We ran RPBE ΔSCF on r2SCAN+rVV10 geometries on a Cl atom (bonded to W, and to 2 Co of the surface; one of 3 alike) of intact adsorbed WCl5 on Co(0001) (clean surface) (adsorbed at an areal density of 1.19/nm²) (remark: its lab check passed, but had no case like this) and found that its Cl 2p3/2 binding energy (referenced to the Fermi level, calibrated to one measured line) is 199.06 eV. We ran TASK on r2SCAN geometries on sulfur-doped AlP (F-43m) with a dopant concentration of 3.8×10²⁰ atoms/cm³ (1.56% of the phosphorus replaced) (neutral dopants in a periodic supercell, undoped r2SCAN lattice parameters, without SOC) (remark: the same calculation in HSE06 missed its lab check) and found that its Fermi energy EF above the valence-band maximum (VBM) is 2.706 eV, its electron effective mass from the plasma frequency is 0.371 m_0 and its unscreened plasma energy ħω_p is 1.19 eV. We ran r2SCAN ΔSCF on r2SCAN+rVV10 geometries on an N atom (in C8H24N4Ta; bonded to 2 C and Ta; one of 2 alike) of the adsorbed product of the step Ta(NMe2)5 → Ta(NMe2)4* + NMe2* on bare Ir(111) (coverage 0.98 per nm²) (remark: not checked against measurements; the product may have lower forms) and found that its initial-state part of the N 1s shift (relative to N bonded to 2 C and Ta in gaseous Ta(NMe2)5, a mean over 5 such atoms, after adding the adsorbate-free surface's work function) is 2.36 eV. When one H atom on free-standing monolayer h-BN with a four-atom hole (one N and its three neighbours) whose 6 rim atoms each carry one H is calculated with RPBE-D3(0) on r2SCAN+rVV10 geometries (remark: r2SCAN+rVV10 missed the one such barrier measured; changing places with one of the sheet's atoms may be far easier; partly strain, at r2SCAN+rVV10's lattice constant), the ΔE‡ for passage through the sheet (from the landing site) is 0.14 eV, the energy of the membrane-crossing transition state relative to the separated atom and sheet is 0.08 eV, the transition-state energy for passing through the sheet, relative to ½ H2 is 2.37 eV and the TS energy for passing through the layer relative to the pristine-layer adatom is 0.13 eV. We ran RPBE//rev-vdW-DF2 on Ti(CH3)Cp adsorbed on Si/Ti-terminated Ti5Si3(0001) (remark: the same calculation in rev-vdW-DF2 missed its lab check; the program warned about an electronic state) and found that its E_f [reference phases: Ti(s), CH4(g), H2(g)] is 5.57 eV. We ran G0W0@ωB97X-D3(BJ)//ωB97X-D3(BJ) on gaseous Zn(NH2)2 (name: diamidozinc) and found that its negative of the energy of occupied level 1 relative to vacuum, counted from the highest, degenerate levels grouped is 9.3 eV. We ran RPBE on Ge at the coincidence interface of Ir(111) with Ti-terminated TiN(111) (one solute atom per 1.02 nm², matched at 16:13 surface cells, rotated by 13.9°, TiN strained by 0.8% and 0.8%) (remark: the same calculation in r2SCAN missed its lab check; an idealized interface, with no sites tried inside the TiN; the conductor would break within itself first) and found that its Rice-Wang change in cleavage work per impurity atom (negative when embrittling), impurity left on the TiN side of the cleaved interface is -1.09 eV. We ran r2SCAN+rVV10 on the etch step (*Si)2SiBr2 + Br2(g) → (*Si)SiBr3 + *SiBr (Br2 breaking the Si-Si back bond; once the site has reacted with 1 HBr) on (2×1) Si(100) with one hydrogen atom chemisorbed on each atom of the surface dimers (simulation cell of 1.18 nm²) (remark: not checked against measurements) and found that its adsorption energy of the pre-reaction complex (negative if exothermic) is -0.39 eV, its relative energy of the product (separated reactants = 0) is -1.12 eV and its product energy relative to the separated reactants at the best site found is -1.39 eV.